DFT results

1. CuCdGaS3 (Cm): HSE06 mean atomic volume 21.0 Å^3/atom
2. Ag2SiTe3 (Cmc21): PET-OMat-S (machine-learned potential) mean atomic volume 31.3 Å^3/atom
3. Ge3O4 (P42/mbc): r2SCAN mean atomic volume 13.1 Å^3/atom
4. AgCu2AsSe4 (Fmm2): rVV10 mean atomic volume 24.0 Å^3/atom